Task: estimate the SevenNet-0 (machine-learned potential) result for Pt2Ni2GeSi3 (Pm).
Answer: modulus of rigidity (Hill average) 32.48 GPa, E_VRH 90.69 GPa, highest Gamma-point phonon wavenumber of the calculated cell 352.3 cm⁻¹ and mixing enthalpy with respect to Pm Pt4GeSi3 and Pm Ni4GeSi3 -0.961 meV atom⁻¹

Q: What does MACE-MPA-0 (machine-learned potential) give for a neutral O interstitial in Sc3AlN4 (P4/mmm) (32-atom cell, from the pure elements)?
A: The E_f is -0.6 eV.

Task: estimate the DFT (r2SCAN) result for a neutral Sb vacancy (next to 2 Ga and 2 In) in InGa3Sb3As (Amm2) (32-atom cell) (remark: doubtful).
Answer: total spin magnetic moment of the cell 0.111 μB and highest spin magnetic moment among all atomic sites 0.009 μB

Task: estimate the DFT (r2SCAN) result for a neutral Hf vacancy in HfTiNbN3 (Imm2) (30-atom cell).
Answer: DOS near EF (about ±0.4 eV) 0.344 states/eV per atom

Q: What does WC give for B1 ZnO(001) surface (12.8 Å slab)?
A: The electron affinity is 4.4 eV.
Experimentally, ZnO (phase not stated) has an electron affinity of 4.1 eV (from conduction band level relative to vacuum).

Q: What does RPBE give for a neutral missing fluorine atom in LaH2F (P6/mmm) (32-atom supercell)?
A: The total spin magnetic moment of the cell is 1 μB and the highest spin magnetic moment among all atomic sites is 0.356 μB.

Q: What does optB88-vdW give for a (001) film of GeO2 (about 9 Å thick)?
A: The valence band maximum below the vacuum level is 8.2 eV.

Q: What does DFT (PBE) give for the (110) facet of VAuZn2 intermetallic (P4/mmm) (7.7 Å slab) (remark: doubtful: it includes the strain energy of another functional's geometry)?
A: The surface formation energy is 1.2 J m-2.